DFT results

Within r2SCAN+rVV10 with HSE06 band edges, cubic YNiBi(110) with an orthorhombic PtSi(101) overlayer (remark: this method failed a lab check: a barrier's change between two metals on one substrate) is found to have an n-type SBH of 0.123 eV and a p-type SBH of 0.0966 eV.
Within r2SCAN+rVV10 with HSE06 band edges, cubic BaSnO₃(100) with a hexagonal MgB₂(101̄1) overlayer (remark: this method failed a lab check: a barrier's change between two metals on one substrate) is found to have an n-type SBH of -0.823 eV and a p-type SBH of 3.41 eV.
TiAl(101) on Al2O3(01−12) (corundum structure) was studied in r2SCAN+rVV10 with HSE06 band edges, where its n-type SBH equals 3.46 eV.
trigonal Ge₂Sb₂Te₅(0001) with a tetragonal Sn(100) overlayer was studied in r2SCAN+rVV10 with HSE06 band edges (remark: this method failed a lab check: a barrier's change between two metals on one substrate), where its n-type SBH equals 0.00588 eV and its p-type SBH equals 0.327 eV.
tetragonal MgF₂(101) with a cubic LuIr₂(111) overlayer was studied in r2SCAN+rVV10 with HSE06 band edges (remark: this method failed a lab check: a barrier's change between two metals on one substrate), where its n-type SBH equals 3.14 eV and its p-type SBH equals 6.49 eV.
cubic Cu₃TaS₄(110) with a tetragonal TaRu(101) overlayer was studied in r2SCAN+rVV10 with HSE06 band edges (remark: this method failed a lab check: a barrier's change between two metals on one substrate), where its n-type SBH equals 1.39 eV and its p-type SBH equals 1.45 eV.
Within r2SCAN with HSE06 band edges, the Sb/InAlP₂(001) interface (remark: this method failed a lab check: a barrier's change between two contacts on one III–V crystal; this method failed a lab check: a barrier's change between two nitrides or other such compounds on Si or Ge) is found to have an n-type SBH of 1.13 eV and a p-type SBH of 1.10 eV.
tetragonal MgSiAs₂(110) with a hexagonal Mg(0001) overlayer was studied in r2SCAN+rVV10 with HSE06 band edges (remark: this method failed a lab check: a barrier's change between two metals on one substrate), where its n-type SBH equals 0.543 eV and its p-type SBH equals 1.21 eV.
Within r2SCAN+rVV10 with HSE06 band edges, monoclinic GeS₂(001) with a tetragonal NbP(001) overlayer (remark: this method failed a lab check: a barrier's change between two metals on one substrate) is found to have an n-type SBH of 1.43 eV and a p-type SBH of 2.03 eV.
the Ni₂Si/SiGe(001) interface was studied in r2SCAN with HSE06 band edges, where its n-type SBH equals 0.745 eV and its p-type SBH equals 0.289 eV.
Ag(111) on Ti-ended CaTiO3(010) (orthorhombic perovskite structure) was studied in r2SCAN+rVV10 with HSE06 band edges, where its n-type SBH equals 0.413 eV.
Within r2SCAN+rVV10 with HSE06 band edges, P42/mnm IrO2(110) on C2/m Lu2Si2O7(110) (remark: this method failed a lab check: a barrier's change between two metals on one substrate) is found to have an n-type SBH of 4.45 eV and a p-type SBH of 2.28 eV.
Experimentally, Na on GaP has a Schottky barrier for holes of 1.1 eV ((110) face, laterally homogeneous, image-force corrected, I/V). cubic GaP(110) with a cubic Na(100) overlayer was studied in r2SCAN+rVV10 with HSE06 band edges (remark: this method failed a lab check: a barrier's change between two metals on one substrate), where its n-type SBH equals 1.54 eV and its p-type SBH equals 0.677 eV.
P4/nmm TaMoN(001) on P213 FeSi(100) was studied in r2SCAN+rVV10 with HSE06 band edges (remark: this method failed a lab check: a barrier's change between two metals on one substrate), where its n-type SBH equals 0.802 eV and its p-type SBH equals 0.653 eV.
Within r2SCAN+rVV10 with HSE06 band edges, Fm-3m TiN(100) on F-43m SiC(110) (remark: this method failed a lab check: a barrier's change between two metals on one substrate) is found to have an n-type SBH of 0.528 eV and a p-type SBH of 1.70 eV.
Within r2SCAN+rVV10 with HSE06 band edges, tetragonal LaCuOSe(102) with a cubic Pd(111) overlayer, fit 3 (remark: this method failed a lab check: a barrier's change between two metals on one substrate) is found to have an n-type SBH of 1.97 eV and a p-type SBH of 0.657 eV.